DFT results

According to r2SCAN+U+rVV10, NaLiCoCl4 (C2, no. 5) has a conduction-band effective mass 6° off the bc-plane normal of 21 m₀ and an electron effective mass along a direction 6° from [001] of 37 m₀.
At the r²SCAN level, ordered MgGe0.5Si0.5N2 (Pmn21, no. 31) shows an electron effective mass me* along the a direction of 0.23 m₀, an effective electron mass in the b direction of 0.37 m₀ and a me*[001] of 0.40 m₀.